Calculated properties

Compound  Method  Remark  Electronic reaction energy [eV]  Reaction free energy with each gas at 1 bar (200 °C) [eV]  Reaction free energy with each gas at 1 bar (300 °C) [eV]  Reaction free energy with each gas at 1 bar (400 °C) [eV]
reaction Ru(C2H5)Cp(CO)2(g) + 19/2 O2(g) → Ru(s) + 7 CO2(g) + 2 CO(g) + 5 H2O(g)  rev-vdW-DF2  this method missed its lab check, putting depositions too far uphill  -37.89  -39.92  -40.37  -40.82